formula & space group & functional & result \\
\hline
ZrMn2GeC & Cmcm & r2SCAN meta-GGA & maximum spin moment within an atomic sphere 2.38 μB; E(best non-AM order) − E(best AM order) -170 meV per magnetic atom \\
Hf$_2$CoP$_2$ & No. 194 & r2SCAN meta-GGA & maximum spin moment within an atomic sphere 0.69 μB \\